We ran GGA-PBEsol on ZrAu<sub>4</sub> (Pnma) (r2SCAN structure, axes b < a < c) and found that its ⟨v<sub>F</sub>⟩ is 5.26 ×10⁵ m/s.
We ran r²SCAN on oxygen vacancy (V_O) close to the interface between amorphous SiO<sub>2</sub> and amorphous InGaZnO<sub>4</sub> (1.6 Å into the amorphous SiO2 from interface 1) (remark: one site in one model; a metastable level in HSE06; a nearby site is lower; a lower state of another sort isn't counted; the same calculation in HSE06 missed its lab check) and found that its ε(+1/0) − E<sub>VBM</sub>, a-InGaZnO<sub>4</sub> is 0.54 eV.
We ran r2SCAN+rVV10//rev-vdW-DF2 on the reaction Ti(N(CH3)2)2(Cp)* → Ti(N(CH3)2)2* + (Cp)* on N/Ti-terminated TiN(100) (remark: the same calculation in rev-vdW-DF2 missed its lab check; DFT didn't follow the whole path) and found that its activation energy (E<sub>a</sub>) relative to the adsorbed reactant state is 1.19 eV.
We ran r2SCAN+rVV10 on the reaction Hf(NMe2)4 → Hf(NMe2)3* + NMe2* (Hf(NMe2)4 = tetrakis(dimethylamido)hafnium) at a full inhibitor layer of butylphosphonic acid (bound by BuPO3H2 → PC4H10O3* + ½ H2; 5.4 per nm²) on clean (111) facet of Cu (1.48 nm² cell) (remark: not checked against measurements; a surface atom is drawn up, over an unknown barrier; from a constrained structure, not a true saddle; its electronic state is in doubt) and found that its apparent barrier (transition state vs. separated reactants) is 3.63 eV and its E<sub>a</sub> from the adsorbed state is 4.17 eV.
When a Ga atom (bonded to 4 O; 3.32 Å from the defect) at an O vacancy (charge 0; the missing O was bonded to 1 In and 2 Zn; nearest metals In at 2.0 Å, Zn at 2.2 Å, Zn at 2.6 Å, Ga at 3.1 Å and Ga at 3.3 Å) in low-density non-crystalline InGaZnO<sub>4</sub> (mass density 4.75 g/cm³) is calculated with r²SCAN (remark: such values missed their lab check; a learned potential made the glass; includes a lasting rearrangement of the glass), the nuclear quadrupole coupling constant C_Q of ⁷¹Ga is 18.4 MHz and the quadrupolar asymmetry parameter η<sub>Q</sub> is 0.48.
We ran RPBE on interstitial F at the metastable form of the coincidence interface of RuAl(110) with O-terminated α-quartz SiO2(0001) (one solute atom per 1.26 nm², matched at 10:6 surface cells, rotated by 0°, SiO2 strained by 1.1% and -1%) (remark: not checked against measurements; an idealized interface, with no sites tried inside the SiO2; the partner has distorted; the clean interface may be only metastable; the host has moments that may be an artifact; the interface was relaxed in a higher electronic state) and found that its ground-state-site segregation energy from an interstitial site in bulk RuAl (negative if energetically favourable) is -5.07 eV.
When a stack of SiO2 on Si(001) (model 3) (interface 1) is calculated with HSE (remark: one small model of the interface; this method missed its lab check), the valence band offset, E<sub>VBM</sub>(Si) − E<sub>VBM</sub>(a-SiO<sub>2</sub>) is 3.43 eV and the CBO, CBM of a-SiO<sub>2</sub> minus CBM of Si is 2.92 eV.
We ran GGA-PBEsol on Si substituting for Al at the Σ5 (310)[001] symmetric tilt grain boundary in L12 Al3Sc (0.95 solute atoms per nm²) (remark: not checked against measurements) and found that its segregation energy relative to the equivalent site in bulk Al<sub>3</sub>Sc (negative if bound), most stable site is -0.49 eV.